Crystal, Symmetry, Case, Theory, Remark, Result
Ag2TeSe3, Cc, "(100) surface, ending in Ag2Te0.5Se2.5 (out of Ag2TeSe3) over Ag2TeSe3", r2SCAN+rVV10, -, work function 5.19 eV
GaAl3N4, Pm, "Ho on Ga's site, in the growth that favours it most", r2SCAN with HSE06 band edges, -, ΔE_f(q = +1) with the Fermi energy at the VBM 1.56 eV; ΔE_f(q = 0) with the Fermi energy at the VBM 1.94 eV
4H-carborundum, -, "migration of the Sb_Si–V_Si pair, q = -2, unpaired electrons: 1", HSE06 hybrid DFT, this method missed its lab check, E_m (at least along [1 2 0]) 2.88 eV
In8 Rh1 U2, "P4/mmm, No. 123", "(113) surface plane, 2 In termination above UIn", r2SCAN meta-GGA, -, work function 4.04 eV
Si₀.₉₃₃Nb₀.₀₆₇C, "F4̄3m, No. 216", disordered solid solution, r2SCAN meta-GGA, -, site-averaged size of the atomic-sphere spin moment on niobium 0.34 μB
F6 Pd1 Sr1 Zn1, "P312, No. 149", "(112̄0) surface plane, F termination above F and F, from the bulk band edges", HSE06 hybrid DFT, -, CBM depth below vacuum 4.35 eV
naquite (iron monosilicide), -, dilute As dopant, r2SCAN meta-GGA, it replaces Si, solution energy E_sol at solute saturation 0.86 eV; solute misfit volume 2.9 Å³ per solute atom
Au1 Ge1 La1, "P6₃mc, No. 186", "(101̄2) surface plane, Au termination above Ge and 2 La", r2SCAN meta-GGA, -, work function 3.33 eV